Computed values

| formula | case | method | remark | O 1s binding energy shift without final-state effects, relative to the O average in the defect-free film [eV] | initial-state chemical shift of the O 1s XPS binding energy from the same atom's defect-free value [eV] |
|---|---|---|---|---|---|
| a-InGaZnO₄ (low density, 4.75 g/cc) | O atom (bonded to 1 Ga and 2 Zn; 3.58 Å from the defect) at an O vacancy holding one H (charge -1; as H on metal; the missing O was bonded to 2 In and 1 Ga; nearest metals Ga at 1.7 Å, In at 2.6 Å, Ga at 3.2 Å, Zn at 3.3 Å and In at 3.5 Å) | r²SCAN | not checked against measurements; a learned potential made the glass; it may ionize in a larger cell; metals trap two of the electrons, and in HSE06 such forms are almost never as stable as charge +1; without the cell's charged background, about 0.2 eV higher per unit of positive charge; with the core hole its sign may differ | 0.39 | 0.04 |